Crystal  Symmetry  Case  Method  Result  experimental value
lutetium scandate  Pnma, orthorhombic  -  r2SCAN  mean atomic volume 12 Å³ per atom  -
Tc₃CsTe₃  P6₃/m, hexagonal  -  r2SCAN+rVV10  theoretical density 6.77 g/cm³; decomposition energy (negative if stable) 25 meV/atom; cohesive energy per atom 4.47 eV/atom; Fermi-level density of states 0.28 per eV per atom  -
NbIrSi  F-43m  -  PBE  magnetic moment per atom 0.0 μ_B/atom  -
MoBr2Cl  C2/c  -  r2SCAN+U+rVV10  heat of formation -0.9 eV/atom  -
Ga₃La  P6₃/mmc, hexagonal  -  PBE  heat of formation -0.6 eV/atom  -
gadolinium dodecaboride  Fm-3m, cubic  -  r2SCAN  site magnetic moment (max.) 6.96 μ_B; net magnetization 0.00 T; magnitude of the spin polarization at the Fermi level 0.0 %  -
KCo2F6  F-43m  transition: Curie  r2SCAN+U fit to orders, Monte Carlo  Curie temperature from energy mapping 304 K  -
Heusler InTiAu₂  -  -  PBEsol  heat of formation -0.3 eV/atom  -
Tc₅Si₃  I4/mcm, tetragonal  -  r2SCAN  theoretical density 8.97 g/cm³; decomposition energy (negative if stable) 24 meV/atom; cohesive energy per atom 6.09 eV/atom; Fermi-level density of states 0.82 per eV per atom  Tc5Si3 (phase not stated): density = 8.968 g/cm³ (X-ray)
RhSr₂H₅  I4mm, tetragonal  -  r2SCAN  q_Bader(H) -0.48 e  -
GdCs₅S₄  Pmmn, orthorhombic  -  PBE  magnetic moment per atom 0.7 μ_B/atom  -
Na₄K₂Te₃  I4/mmm, tetragonal  -  r2SCAN  mean atomic volume 34 Å³ per atom  -
RbNaSiF6  F-43m  -  PBE  magnetic moment per atom 0.0 μ_B/atom  -
magnesium manganese silicate olivine  -  -  r2SCAN+U  theoretical density 3.68 g/cm³; decomposition energy (negative if stable) -5 meV/atom  -
barium hexafluoroplumbate  R-3, rhombohedral  -  HSE06  theoretical smallest direct gap 5.46 eV  -
Fe₂BaGe₂  I4/mmm, tetragonal  -  r2SCAN+rVV10  magnetic moment per atom 0.0 μ_B/atom  -